DFT results

TiTaFeCo (F-43m), (110) surface, 4.2 Å film
functional: vdW-DF2
electronic density of states near the Fermi level (within about 0.2 eV): 1.006 states/eV per atom
spin polarization around the Fermi energy: -0.91 %
largest local spin magnetic moment μ_spin: 0.226 μ_B

MnCo4Ni2 (Cm, No. 8)
functional: PBEsol+DMFT
largest persistent d-electron local moment in the paramagnet: 0.862 μ_B
maximum instantaneous local moment of a d shell: 2.227 μ_B
quasiparticle mass enhancement factor m*/mb: 2.051